Within RPBE on rescaled r²SCAN geometries, an added boron atom in amorphous Ti37Al27C36 (averaged over structural models, ZPE neglected) (remark: not checked against measurements; a most stable site has a host atom moved to another place, and a lower one may have been missed; for H in metallic glasses such barriers are mostly above the measured ones; a learned potential made the glass) is found to have an activation energy of diffusion of 2.26 eV. Within r²SCAN on r²SCAN+rVV10 geometries, intact adsorbed SiF2 on a-HfO2 with OH coverage of 6.7 nm⁻² (coverage 0.84 × 10¹⁴ cm⁻²) (remark: one small patch, and a learned potential made the glass) is found to have a shift of the vacuum level by the adsorbate (relative to the adsorbate-free surface) of 0.84 eV. Within HSE06 on r²SCAN geometries, a Zn atom (bonded to 4 O; to 5 O without the defect; 3.73 Å from the defect) at interstitial H (charge -1; as H on metal; nearest metals Zn at 1.6 Å, Zn at 1.6 Å, Ga at 3.0 Å, Zn at 3.5 Å and Zn at 3.6 Å) in gallium zinc oxide (amorphous, 1 Ga per 2 Zn) (remark: such values missed their lab check; a learned potential made the glass; usually not the lowest form at this charge; includes a lasting rearrangement of the glass) is found to have a quadrupole coupling C_Q of ⁶⁷Zn of -18.1 MHz. Within r²SCAN+rVV10, the band of the rock of CH3 bonded to N (mixed with the antisymmetric N-C stretch of CH3 bonded to N; the 4th highest in wavenumber of 4 such; one mode per cell) at the reacting site after the step O-H* + O-Hf(C5H5)(NMe2)2* → (O)2Hf(C5H5)(NMe2)* + HNMe2 (earlier: HfCp(NMe2)3 binds at O-H and loses NMe2 as HNMe2) on a-SiO2 surface at a coverage of 4.1 OH/nm² (1.5 nm² supercell) (remark: one small patch, and a learned potential made the glass; the product may have lower forms) is found to have a share of the named motion in the band of 45 %. an O vacancy with added F near the interface of amorphous ZrO2 on amorphous Al2O3 (0.1 Å into the amorphous Al2O3 from interface 1) was studied in DFT (r2SCAN) (remark: one site in one model; one charge is only metastable; the glass itself may hold the carrier; the defect moves or rebonds away from this site; includes a wider rearrangement of the stack; the same calculation in HSE06 missed its lab check), where its transition level above valence band of amorphous ZrO2 (+2/+1) equals -0.15 eV. Ag at an interstitial site (Ag_i) in sapphire (Al2O3) (charge +2, spin 1/2, about Ci symmetry, nucleus: O with 4 Al at 1.84 to 1.98 Å, 4.63 Å from the atom with the most spin, mean of 2 alike) was studied in hybrid DFT (HSE06), where its isotropic ¹⁷O hyperfine coupling a equals -1.98 MHz, its axial ¹⁷O hyperfine coupling b (A∥ = a + 2b) equals -1.04 MHz, its quadrupole coupling eQVzz/h of ¹⁷O equals 2.34 MHz, its field-gradient asymmetry η equals 0.55, its net spin on the atom (in its Voronoi cell) equals 0.005 electrons and its net p spin on the atom (in its PAW sphere) equals 0.005 electrons. An O atom (of a hydroxyl; neighbours Zn at 2.00 Å (which has 4 O), Zn at 2.11 Å (4 O), Zn at 2.14 Å (4 O); H at 0.972 Å; 0.97 Å from the defect) at interstitial H (charge +1; as a hydroxyl; nearest metals Zn at 2.4 Å, Zn at 2.5 Å, Zn at 2.5 Å, Zn at 2.6 Å and Zn at 2.6 Å) in gallium zinc oxide (amorphous, 1 Ga per 5 Zn) (broadening of 1 eV, energy axis shifted so the ZnO peak matches experiment) was studied in r²SCAN with half a core hole (remark: not checked against measurements; a learned potential made the glass), where its peak cross-section of the O K-edge absorption (1st of 2 peaks) equals 0.91 Mb and its peak cross-section of the O K-edge absorption (2nd of 2 peaks) equals 1.48 Mb. A surface O atom (bonded to Ta, and to Hf of the adsorbate; 1.0 Å below the adsorbate-free surface's top heavy atom) beside the adsorbed product of the step O-H* + O-Hf(NMe2)3* → (O)2Hf(NMe2)2* + HNMe2 (earlier: Hf(NMe2)4 binds at O-H and loses NMe2 as HNMe2) on a-Ta2O5 with OH coverage of 4.7 nm⁻² (coverage 0.79 × 10¹⁴ cm⁻²) was studied in r²SCAN ΔSCF on r²SCAN+rVV10 geometries (remark: its lab check passed, but had no case like this; one small patch, and a learned potential made the glass; the surface is metastable, as it has a lower form; the product may have lower forms), where its core-level O 1s binding energy (from the vacuum level of the adsorbate-free surface, calibrated to one measured line) equals 534.60 eV, its core-level O 1s binding-energy shift (relative to the substrate's own line) equals -0.63 eV, its initial-state part of the O 1s shift (relative to the substrate's own line) equals -0.65 eV and its final-state (screening) part of the O 1s shift (relative to the substrate's own line) equals 0.02 eV. interstitially incorporated Zn in H-containing amorphous SiOCN (11% H) (q = 0, ensemble mean over amorphous models, lowest-energy site in each) was studied in r²SCAN+rVV10 on r²SCAN geometries (remark: not checked against measurements; the glass is a bond-switching model), where its solution energy (against bulk Zn) equals 0.43 eV and its solution energy (against a free Zn atom) equals -1.26 eV. the B20 CoSi(001) / one sheet of graphene / B20 CoSi(001) junction (ordered from the bottom up, 4:15:4 surface-cell coincidence, maximum strain 1.5%, close-packed rows of each crystal rotated from the preceding one's by 7° then 7°, zigzag rows for the 2D layer) was studied in r²SCAN+rVV10 (remark: the same calculation in r2SCAN missed its lab check; an idealized interface; it has moments that may be an artifact; a lower structure may exist), where its work of adhesion (between the lower CoSi and the graphene) equals 0.46 J/m². Ir_i in amorphous Sc2O3 (charge state q = 0, arithmetic mean over cells) was studied in r²SCAN+rVV10 on r²SCAN geometries (remark: not checked against measurements; a learned potential made the glass), where its barrier to migrate 10 Å from its lowest site equals 2.13 eV. Within PBEsol ΔSCF on r²SCAN+rVV10 geometries, a surface Ni atom (bonded to H and 4 Si, and to Si of the adsorbate; 0.2 Å above the adsorbate-free surface's top heavy atom) beside intact adsorbed SiH3(NEt2) on NiSi(010) (clean surface, Pnma indexing, b = shortest axis) (coverage 0.89 × 10¹⁴ cm⁻²) (remark: its lab check passed, but had no case like this; the thin slab distorts; the surface is metastable, as it has a lower form; its calibration, in a metal, may not carry over) is found to have a core-level Ni 2p3/2 binding energy (from the Fermi level, calibrated to one measured line) of 853.68 eV. Zn-doped AlSb (F-43m, 5.4×10²⁰ cm⁻³, 3.12% of Al sites substituted) (non-SOC calculation, ordered array of charge-neutral dopants, undoped r2SCAN+rVV10 cell parameters) was studied in DFT (r2SCAN) (remark: the same calculation in HSE06 missed its lab check), where its computed change in the band gap on doping (between the host-like band edges) equals -0.036 eV. Within hybrid DFT (HSE06), the Fe-Zn pair (Fe_Ga–Zn_Ga) in GaN (charge 0, spin 2, about C1 symmetry, nucleus: Ga with 4 N at 1.94 to 1.97 Å, 3.21 Å from the atom with the most spin) (remark: the isotropic part lacks core polarization) is found to have an isotropic ⁶⁹Ga hyperfine coupling a of 13.2 MHz and an axial ⁶⁹Ga hyperfine coupling b (A∥ = a + 2b) of 1.34 MHz. Within HISS, N on O's site in HfZrO4 in Pc (on the O site with 2 Hf + 1 Zr neighbours at a mean 2.11 Å, net spin 0 μB at charge +1 and 1 μB at charge 0) (remark: a lower electronic state was found; one charge is never the lowest (negative U); one vibration describes it poorly; the host also self-traps holes; from an extrapolated curve; such barriers missed their lab check, and real ones can be far lower) is found to have a Marcus capture barrier (hole capture at charge 0) of 0.12 eV. Within HSE06 on r²SCAN geometries, a Ga atom (neighbours O at 1.83, 1.88 and 1.89 Å; H at 1.58 Å; nearest metal In at 3.07 Å; 1.58 Å from the defect) at an O vacancy holding two H (charge 0; as two H on metals; the missing O was bonded to 2 In and 2 Ga; nearest metals Ga at 1.6 Å, Ga at 1.9 Å, In at 2.9 Å, In at 3.4 Å and In at 3.5 Å) in amorphous 3:2:1 indium-gallium-zinc oxide (remark: such values missed their lab check; a learned potential made the glass; includes a lasting rearrangement of the glass) is found to have a quadrupole coupling C_Q of ⁷¹Ga of 18.1 MHz and a field-gradient asymmetry η of 0.72. Within one-shot HSE06 on r²SCAN+rVV10 orbitals and geometries, a slab model of the orthorhombic Pbcn ZrO2 (111) surface (free-standing, 5 cation layers) (orientation given for a 5.0 × 5.6 × 5.2 Å bulk cell, each surface carrying 1 adsorbed HF per 48 Å²) (remark: not checked against measurements; the Pbcn crystal isn't quite a minimum; the bare film is only metastable; it may have no barrier to the lower form; only metastable) is found to have an energy change from the bare film (per HF taken up, negative if favorable) of -1.969 eV. Within HSE06 on r²SCAN geometries, an O atom (bonded to 3 Ga; 3.70 Å from the defect) at interstitial H (charge -1; as a hydroxyl; nearest metals Ga at 2.4 Å, Zn at 2.5 Å, Zn at 2.5 Å, Ga at 2.6 Å and Ga at 2.7 Å) in gallium zinc oxide (amorphous, 5 Ga per 1 Zn) (remark: such values missed their lab check; a learned potential made the glass; metals trap two of the electrons; includes a lasting rearrangement of the glass) is found to have a quadrupole coupling C_Q of ¹⁷O of 5.40 MHz. Within rev-vdW-DF2, dissociation of adsorbed Ru(acac)2(CO)2 into Ru(acac)(CO)2* and acac* on ruthenium(0001) bearing a NH precoverage of 3.8 nm⁻² (1.59 nm² cell, acac: acetylacetonate) (remark: DFT didn't follow the whole path) is found to have a Ru-O distance in the transition state (breaking bond) of 2.22 Å, a magnitude of the transition state's imaginary frequency (rigid slab) of 38 cm-1, a net Bader charge on the adsorbate in the transition state of -1.55 e and a zero-point correction to the forward barrier of -0.06 eV. B_i diffusion in orthorhombic Ni2Si in #62 was studied in RPBE on rescaled r²SCAN geometries (remark: not checked against measurements; reaching this path from the most stable site may cost more), where its migration barrier for diffusion within the (100) plane (without zero-point energy) equals 0.83 eV and its migration barrier for diffusion within the (100) plane (with zero-point energy from r2SCAN) equals 0.80 eV. Within ωB97M-V with measured sublimation enthalpies, the reaction Co(iPr-amd)2(g) → Co(s) + 3/2 HiPr-amd(g) + 1/2 CH3CH(CH3)NCCH2(g) + 1/2 CH3CN(g) + 1/4 C2H4(g) (HiPr-amd: N,N'-diisopropylacetamidine, iPr-amd: N,N'-diisopropylacetamidinate) (remark: this method missed its lab check) is found to have a reaction enthalpy at 298 K of 0.55 eV. Within LAK on r²SCAN geometries, an O atom (bonded to 2 Ga and 2 Zn; 3.56 Å from the defect) at an O vacancy holding two H (charge +2; as one H on metal and a hydroxyl; the missing O was bonded to 2 Ga and 1 Zn; nearest metals Ga at 1.7 Å, Ga at 1.9 Å, Zn at 2.3 Å, Zn at 2.7 Å and Ga at 3.4 Å) in gallium zinc oxide (amorphous, 1 Ga per 1 Zn) (remark: such values missed their lab check; a learned potential made the glass) is found to have a quadrupole coupling C_Q of ¹⁷O of 1.92 MHz. Within DFT (LDA), perovskite SrTiO3 with 4 Ca for Sr and 4 Zr for Ti in 8 formula units (one quasi-random cell, stress-free, space group P1, pseudocubic axes a ≤ b ≤ c, single domain at 0 K and fixed strain) (remark: the same calculation in r2SCAN+rVV10 missed its lab check; the perovskite cell's tilts and polarity may come from its cation order; the cell is polar, so this may be a frozen ferroelectric's response; omits the quantum motion that keeps real SrTiO3 non-polar) is found to have a lowest principal static permittivity of 48.2, a middle principal static permittivity of 49.2 and a highest principal static permittivity of 105. Within PBEsol at r²SCAN's lattice, a N antisite on the O site (N_O) in sinoite (Si2N2O) (charge state 0, Cs symmetry) is found to have a mean distance from N to 2 Si neighbours (for the defect's N) of 1.682 Å.